Calculated properties

GeSi3O8 (P3221) by r2SCAN => Fröhlich α (holes) 8.60
Cu8Si (I4/mmm, #139) by r2SCAN => lowest volume plasmon energy Ep 12.51 eV
WN on 3C-SiC(110) by r2SCAN => specific interfacial energy -0.35 J/m2
PtNi5 (Cm, #8) by r2SCAN + spin-orbit coupling => magnetocrystalline anisotropy K 1.27 MJ/m³, MCA energy 0.11 meV per magnetic atom, magnetic anisotropy field HK 4.6 T, magnetic hardness parameter κ 1.83, upper limit of the energy product 95 kJ/m³
GaPtMg (P63/mmc, #194) by r2SCAN => unsigned quadrupole coupling constant (QCC) of Mg 0.211 MHz, highest nuclear quadrupole resonance frequency of magnesium 0.063 MHz, Vzz(Pt) 19.8 ×10²¹ V/m², EFG asymmetry parameter η at the Pt site 0.00
IrCoCrW (Pmmm, #47) by r2SCAN => unsigned quadrupole coupling constant (QCC) of Ir 109 MHz, highest nuclear quadrupole resonance frequency of iridium 59.6 MHz
Pt2Ir2Ni3 (C2/m, #12) by r2SCAN => Vzz(Ir) -2.40 ×10²¹ V/m², EFG asymmetry parameter η at the Ir site 0.42, unsigned quadrupole coupling constant (QCC) of Ir 47.4 MHz, highest nuclear quadrupole resonance frequency of iridium 24.4 MHz, Vzz(Pt) 2.48 ×10²¹ V/m², EFG asymmetry parameter η at the Pt site 0.03
PdAuAl4 (P4/mmm), 197Au Mössbauer spectrum by r2SCAN => quadrupolar splitting for Au -0.17 mm/s
indium(III) phosphite (P63/m, #176), temp. 300 K by r2SCAN => κL 2.3 W/(m·K), lattice thermal conductivity without isotope scattering 2.3 W/(m·K), lattice thermal conductivity of a polycrystal with 100 nm grains 1.7 W/(m·K), lattice thermal diffusivity 1.3 mm²/s, anharmonic phonon linewidth as a percentage of phonon frequency (weighted by heat capacity) 3.4
AlGeP (P3m1, #156), phosphorus vacancy (VP), 1c position, (x, y, z) = (2/3, 1/3, 0.41) by HSE06 => transition level ε(0/+1) measured from the VBM 0.53 eV, transition level ε(0/+1) measured down from the CBM 0.76 eV, transition level ε(-1/0) measured from the VBM 0.60 eV, transition level ε(-1/0) measured down from the CBM 0.69 eV
SrAu2S4O16 (Fddd, #70), recoil-free γ-ray resonance absorption by gold-197 by r2SCAN => quadrupolar splitting for Au 0.83 mm/s, Vzz(Au) 7.55 ×10²¹ V/m², EFG asymmetry parameter η at the Au site 0.45
AlVO4 (I-4), V on Al's site by r2SCAN with HSE06 band edges (remark: further charges may be stable) => emission linewidth at room temperature for hole capture by the 0 charge state 0.70 eV